## the gas-phase dissociation GeH3F⁻ → GeH3⁻ + F
ωB97M-V//ωB97X-D3(BJ) results
remark: not checked against measurements; the ion is at best metastable
dissociation energy (T = 0 K): 3.28 eV

## the gas-phase dissociation SiFBrI⁺ → SiBrI⁺ + F
ωB97M-V//ωB97X-D3(BJ) results
remark: not checked against measurements
dissociation energy (T = 0 K): 5.88 eV